Calculated properties

the reaction Ir(EtCp)(cod)* → Ir(cyclo[CCH2CH2CHCHCH2CH2CH])(EtCp)* + H* on Ir(211), cod: 1,5-cyclooctadiene
functional: r2SCAN+rVV10//rev-vdW-DF2
remark: the same calculation in rev-vdW-DF2 missed its lab check; an adsorbate's ring lies on the surface, and has nearly left its metal
activation barrier relative to the adsorbed reactant: 0.27 eV

reaction Ru(EtCp)2* → Ru(cyclo[C(CH2CH3)CCHCHCH])(EtCp)* + H* on Ru(10-15) precovered with 5.9 O per nm², simulation cell of 1.69 nm² in the surface plane
functional: optB88-vdW//rev-vdW-DF2
remark: the same calculation in rev-vdW-DF2 missed its lab check on clean surfaces' barriers; the layer rearranges into a higher form than its reference, and a lower one may exist; an adsorbate's ring lies on the surface, and has nearly left its metal; an adsorbed state may be short-lived; the search may have missed a lower arrangement of the layer
activation barrier relative to the adsorbed reactant: 0.77 eV

dissociation of adsorbed CH3CH2I into adsorbed CH3CHI and H on Br-precovered Mo(110) (5.3 Br atoms per nm²), simulation cell of 1.12 nm² in the surface plane
functional: RPBE//rev-vdW-DF2
remark: the layer rearranges into a higher form than its reference, and a lower one may exist; the path may rise further; only an estimate, as no saddle converged; further bonds break past the saddle; the reactant is unbound in this method, so this means little; the top lies below the separated reactants or products
activation barrier relative to the adsorbed reactant: 0.36 eV

the reaction CH3CHCH2N(CH3)CH3* → CH3CHCH2* + N(CH3)2* on Al/Cu-terminated θ-CuAl2(101)
functional: RPBE//rev-vdW-DF2
activation barrier relative to the adsorbed reactant: 1.03 eV

reaction NiCp(NO)* → Ni(Cp)* + NO* on Al/Ni-terminated NiAl(110) precovered with 2.1 CH3CH(CH2)CH3 per nm², simulation cell of 0.94 nm² in the surface plane
functional: optB88-vdW//rev-vdW-DF2
remark: the same calculation in rev-vdW-DF2 missed its lab check on clean surfaces' barriers
activation barrier relative to the adsorbed reactant: 0.80 eV
E_TS relative to the gas-phase reactant: -1.67 eV
change in transition-state energy from the clean surface, with both energies relative to the gas: -0.05 eV

Rh(acac)3(ads) → Rh(CH3C(O)CHC(CH2)O)(acac)2(ads) + H(ads) on NH-precovered Rh(211) (5.6 NH/nm²), 1.78 nm² cell, acac: acetylacetonate
functional: optB88-vdW//rev-vdW-DF2
remark: the same calculation in rev-vdW-DF2 missed its lab check on clean surfaces' barriers
activation barrier relative to the adsorbed reactant: 0.74 eV